Computed values

When BaSi2 (P6/mmm) (r2SCAN structure) is calculated with r²SCAN with spin–orbit coupling + Boltzmann transport with a constant mean free path (remark: the same calculation in r2SCAN missed its lab check; the lattice has imaginary phonons at 295 K in one or more functionals; so anisotropic that a polycrystal's value can lie far from the mean), the ordinary RH at 295 K (H ∥ a, low-field limit, negative if electron-like) is -0.037 ×10⁻¹⁰ m³/C, the weak-field ordinary Hall constant at 295 K for a c-axis field (positive if hole-like) is -1.46 ×10⁻¹⁰ m³/C and the ordinary ⟨RH⟩ (295 K, B → 0, orientation average) is -0.511 ×10⁻¹⁰ m³/C.
We ran rev-vdW-DF2 on atomic N on the Si-terminated MoSi2(112) surface (tetragonal phase) (remark: this method missed its lab check; the surface itself rearranges) and found that its reaction energy of formation from gaseous NH3 and gaseous H2 is -0.11 eV.
When 4H-SiC(0001), with one H on each top Si atom, after adsorbing 6.1 H per nm² (surface unit cell of 0.98 nm²) is calculated with r²SCAN+rVV10 (remark: a rebuilt layer, which a real surface needn't reach; on the hexagonally stacked one of this polytype's two terraces), the number of broken back bonds per cell is 6.
We ran LAK on r²SCAN geometries on an O atom (bonded to 3 In and 1 Zn; 3.36 Å from the defect) at an O vacancy holding one H (charge +1; as H on metal; the missing O was bonded to 2 In and 2 Zn; nearest metals Zn at 1.8 Å, Zn at 2.0 Å, In at 2.3 Å, In at 2.6 Å and Ga at 3.4 Å) in amorphous multicomponent oxide with In, Ga and Zn cations in a mole ratio of 2:1:1 (remark: such values missed their lab check; a learned potential made the glass) and found that its ¹⁷O C_Q is 3.58 MHz.
When the Σ7 (41-50)[0001] symmetric tilt grain boundary in hcp Hf is calculated with DFT (r2SCAN) (remark: a lower structure may exist; may depend on the cell's size; the boundary is a wide layer), the minimum Hf-Hf distance is 2.87 Å.
We ran r²SCAN with semicore states on an O atom (bonded to 3 In and 1 Zn at 1.95 to 2.30 Å) in a-In-Zn-O (cation ratio In:Zn = 1:1) (pristine, quenched model 3) (remark: such values missed their lab check; a learned potential made the glass) and found that its ¹⁷O C_Q is -1.80 MHz.
When F on O's site in amorphous InGaZnO4 (cooled at 3 K/ps) (at an O site originally bonded to Zn at 1.99 Å, In at 2.03 Å, In at 2.05 Å) is calculated with DD-PBE0 (remark: a learned potential made the glass; not checked against measurements; one site in one model), the reaction energy for filling the oxygen vacancy with ½F2 (charge state 0 → +1, Fermi level at the CBM, negative if favorable) is -3.39 eV and the reaction energy for filling the oxygen vacancy with ½F2 (charge state +2 → +1, Fermi level at the CBM, negative if favorable) is -5.05 eV.
When an O atom (neighbours Ga at 1.83 Å (which has 3 O), Zn at 2.04 Å (4 O), Zn at 2.12 Å (4 O), Zn at 2.21 Å (3 O); 2.49 Å from the defect) at an O vacancy (charge 0; the missing O was bonded to 1 Ga and 3 Zn; nearest metals Zn at 1.4 Å, Zn at 1.6 Å, Zn at 2.0 Å, Ga at 2.5 Å and Zn at 2.9 Å) in amorphous multicomponent oxide with In, Ga and Zn cations in a mole ratio of 1:3:6 is calculated with LAK on r²SCAN geometries (remark: such values missed their lab check; a learned potential made the glass), the ¹⁷O C_Q is -4.54 MHz and the electric field gradient asymmetry parameter is 0.32.
We ran binary-encounter-Bethe (BEB) theory on Hartree-Fock orbitals with an ωB97M-V threshold on gaseous Bi(vinyl)3 (name: trivinylbismuth) (remark: not checked against measurements) and found that its electron-impact total ionization cross section (TICS) at 70 eV is 19.6 Å², its electron-impact total ionization cross section (TICS) at 100 eV is 18.6 Å², its electron-impact total ionization cross section (TICS) at 200 eV is 14.3 Å², its electron-impact total ionization cross section (TICS) at 500 eV is 8.18 Å² and its electron-impact total ionization cross section (TICS) at 1000 eV is 4.90 Å².
We ran hybrid DFT (HSE06) on the Tc interstitial (Tc(i)) in diamond cubic elemental silicon (Fd-3m) (charge -1, spin 1, about Td symmetry, nucleus: Tc with 10 Si at 2.44 to 2.72 Å, part of the defect and with the most spin) (remark: transition-metal guests' couplings missed their lab check; sensitive to the k-mesh; the orbital term is left out, and may be large) and found that its isotropic ⁹⁹Tc hyperfine coupling a is -175 MHz and its axial ⁹⁹Tc hyperfine coupling b (A∥ = a + 2b) is 0.00 MHz.
We ran PBEsol ΔSCF on r²SCAN+rVV10 geometries on a Cl atom (bonded to B, and to Ru of the surface; one of 3 alike) of intact adsorbed BCl3 on uncovered (0001) face of ruthenium (coverage = 0.99/nm2) (remark: its lab check passed, but had no case like this; at best metastable, as a reacted form is lower) and found that its Cl 2p3/2 core-electron binding energy (CEBE) from EF on a scale anchored to one measured line is 199.30 eV.
We ran ωB97M-V without VV10//ωB97X-D3(BJ) on gaseous InMe(NEt2) (name: (diethylamido)(methyl)indium) (remark: not checked against measurements) and found that its mean static electronic polarizability volume α′ is 18.0 Å3.
We ran r²SCAN + Landauer transport on the Σ19 (532)[-111] symmetric tilt grain boundary in fcc Cu (remark: this method missed its lab check) and found that its AR is 0.162 fΩ m², its electron reflection coefficient R (mean) is 15.5 % and its areal Landauer conductance is 0.9581 ×10¹⁵ S/m².
When a free-standing 0.81 nm diameter [010] nanowire of TiSi2 (Fddd) (with a the shortest axis and c the longest, 30 atoms per repeat, as Ti10Si20) is calculated with RPBE on rescaled r²SCAN geometries (remark: partly reconstructed from the ideal cut; functionals differ widely on its moments), the maximum atomic magnetic moment is 0.39 μB, the minimum local magnetic moment (negative if antiparallel to the largest) is 0.00 μB and the net magnetic moment per 30-atom cell (sum of atomic moments) is 1.12 μB.
We ran ωB97M-V without VV10//ωB97X-D3(BJ) on gaseous [AlMe2Cl]2 (name: chlorodimethylaluminium dimer) (remark: not checked against measurements) and found that its mean static electronic polarizability volume α′ is 18.9 Å3.
We ran r²SCAN-D4//ωB97X-D3(BJ) on the gas-phase dissociative ionization e⁻ + FeCl(CO)4 → FeCl(CO)3 + CO⁺ + 2 e⁻ (remark: not checked against measurements; a ground state's spin is unsure) and found that its 0 K thermochemical threshold energy is 15.13 eV.
We ran ωB97M(2)//PBE0-D3(BJ) on the gas-phase reaction MoCl3(NH2)2 → MoCl2(NH2)2 + Cl and found that its BDE_298 is 290.6 kJ/mol.
When a free-standing (001) slab of polar orthorhombic (Pca21) HfO2 with 6 cation layers (polar axis ∥ c, per 1×2 cell of 52 Å²: 2 OH⁻ on the positive face, 2 H⁺ on the negative face, 1 Ca-for-Hf substitutions, 1 O vacancy, with Ca in the surface cation layer at the negative end of the polarization) is calculated with LDA on r²SCAN+rVV10 geometries (remark: not checked against measurements; sensitive to the arrangement of H), the change in E_vac(positive polar face) − E_vac(negative polar face) due to doping is 0.05 eV.
When the elementary step cyclo[CH(SiH)CHCHCHCH]* → C5H5* + SiH* on TiSi(210) (Si termination, cell axes b < c < a) is calculated with optB88-vdW//rev-vdW-DF2 (remark: the same calculation in rev-vdW-DF2 missed its lab check), the activation barrier relative to the adsorbed reactant is 0.61 eV.
We ran PBEsol + Boltzmann transport with a constant mean free path on α-LuAlB4 (after r2SCAN structural relaxation, unit cell with c < a < b) (remark: the same calculation in r2SCAN missed its lab check; the mean Hall coefficient's sign depends on the scattering that is assumed; so anisotropic that a polycrystal's value can lie far from the mean) and found that its ordinary RH at 295 K (H ∥ a, low-field limit, negative if electron-like) is 5.38 ×10⁻¹⁰ m³/C, its ordinary RH (B ∥ b, B → 0, 295 K) is -1.45 ×10⁻¹⁰ m³/C, its weak-field ordinary Hall constant at 295 K for a c-axis field (positive if hole-like) is -4.63 ×10⁻¹⁰ m³/C and its ordinary ⟨RH⟩ (295 K, B → 0, orientation average) is -0.233 ×10⁻¹⁰ m³/C.
We ran hybrid DFT (HSE06) on P at the O position (P(O)) in beta-gallia (C2/m) (charge +2, spin 1/2, on the O site with 3 Ga at a mean 1.91 Å, about C1 symmetry, nucleus: O with 3 Ga at 1.85 to 1.95 Å, 2.76 Å from the atom with the most spin) (remark: this charge is never the stable one) and found that its a_iso(¹⁷O) is -18.6 MHz, its A_dip(¹⁷O) (A∥ = A_iso + 2A_dip) is -6.63 MHz, its ¹⁷O quadrupolar coupling constant CQ is 4.81 MHz, its asymmetry parameter η is 0.70, its spin density integrated over the atom's Voronoi cell is 0.043 electrons and its PAW-sphere s spin population of the atom is 0.002 electrons.
We ran DFT (r2SCAN) on a free-standing 0.64 nm diameter [100] nanowire of NiSi (Pnma) (14 atoms per repeat, as Ni7Si7) (remark: partly reconstructed from the ideal cut; magnetic here, unlike the bulk, perhaps spuriously) and found that its average bond length change upon relaxation from the ideal cut is -0.8 % and its greatest width of the nanowire between atomic centres is 5.3 Å.
We ran r²SCAN on HSE06 geometries on Fe at the Zr position (Fe(Zr)) in m-zirconium oxide (charge +1, spin 5/2, about C1 symmetry, nucleus: O with 1 Fe at 1.96 Å and 3 Zr at 2.19 to 2.56 Å, 1.96 Å from the atom with the most spin) (remark: in a test radical the isotropic part was over 25% off the all-electron value) and found that its a_iso(¹⁷O) is -4.96 MHz and its A_dip(¹⁷O) (A∥ = A_iso + 2A_dip) is 1.60 MHz.
When the reaction CH2CHC* → CHCHC* + H* on Ir(111) is calculated with harmonic transition-state theory on RPBE//rev-vdW-DF2, the decadic logarithm of the forward rate coefficient in s⁻¹ at 200 °C is 5.8, the decadic logarithm of the forward rate coefficient in s⁻¹ at 300 °C is 7.1, the decadic logarithm of the forward rate coefficient in s⁻¹ at 400 °C is 8.0 and the log10 of the backward rate constant in site⁻¹ s⁻¹ at 300 °C and unit coverages is 7.6.